{"formula": "Th3Sn2N2", "sg": "C2/m", "case": "(100) surface", "xc": "r2SCAN+rVV10", "surface energy [J/m2]": 1.35}
{"formula": "Nb₄FeP(100) slab", "sg": "P4/mcc", "xc": "r²SCAN", "surface energy [J/m2]": 2.15}
{"formula": "MgZnS₂(100) slab", "sg": "P-4m2", "xc": "r2SCAN+rVV10", "surface energy [J/m2]": 0.72}
{"formula": "FeIr₄(101) slab", "sg": "I4/m", "xc": "r²SCAN", "surface energy [J/m2]": 2.85}
{"formula": "silicon dicarbodiimide(111) slab", "sg": "Pn-3m", "xc": "r²SCAN", "surface energy [J/m2]": 0.93}
{"formula": "Sc₄SiS₂(130) slab", "sg": "Cmc2₁", "xc": "r²SCAN", "surface energy [J/m2]": 0.93}
{"formula": "LaCo₉Si₄(103) slab", "sg": "I4/mcm", "xc": "r²SCAN", "surface energy [J/m2]": 2.20}
{"formula": "NbNi₁₂Sb₃(010) slab", "sg": "Pmm2", "case": "NM calculation", "xc": "r²SCAN", "surface energy [J/m2]": 1.52}
{"formula": "SmRh₂Ge₂(104) slab", "sg": "I4/mmm", "xc": "r²SCAN", "surface energy [J/m2]": 1.38}
{"formula": "FeCo₁₀B₃(111) slab", "sg": "Fm-3m", "xc": "r²SCAN", "surface energy [J/m2]": 2.44}
{"formula": "LaAg₂Al₃(20-21) slab", "sg": "P6/mmm", "xc": "r²SCAN", "surface energy [J/m2]": 1.16}
{"formula": "(C₄H₄N₂)(C₂I₂)", "sg": "P-1", "case": "(-111) surface plane", "xc": "r2SCAN+rVV10", "surface energy [J/m2]": 0.17}
{"formula": "Mn₃Fe(110) slab", "sg": "Pmmm", "xc": "r²SCAN", "surface energy [J/m2]": 1.77}
{"formula": "V₅Pt(31-1) slab", "sg": "C2/m", "xc": "r²SCAN", "surface energy [J/m2]": 2.99}
{"formula": "V₈MoTc₂(10-1) slab", "sg": "C2/m", "xc": "r²SCAN", "surface energy [J/m2]": 3.09}
{"formula": "Mn7PdN2", "sg": "P4/mmm", "case": "(001) surface", "xc": "r²SCAN", "surface energy [J/m2]": 1.50}